C (space group Fd-3m), Si on C's site next to a vacancy of C, charge +1, spin 1/2, about C2h symmetry, nucleus: C with 4 C at 1.52 to 1.55 Å, 1.52 Å from the atom with the most spin, mean of 4 alike; HSE06; isotropic ¹³C hyperfine coupling a -5.01 MHz; axial ¹³C hyperfine coupling b (A∥ = a + 2b) 2.13 MHz; net spin on the atom (in its Voronoi cell) 0.008 electrons; net s spin on the atom (in its PAW sphere) -0.001 electrons; net p spin on the atom (in its PAW sphere) 0.005 electrons
4H-carborundum (space group P6₃mc), Si-site Hg, 4H polytype, charge 0, spin 1, on the hexagonal site of Si, about Cs symmetry, nucleus: C with 4 Si at 1.88 to 1.89 Å, 2.88 Å from the atom with the most spin, mean of 2 alike; DD-PBE0 on HSE06 geometries; isotropic ¹³C hyperfine coupling a 6.74 MHz; axial ¹³C hyperfine coupling b (A∥ = a + 2b) 2.56 MHz; net spin on the atom (in its Voronoi cell) 0.046 electrons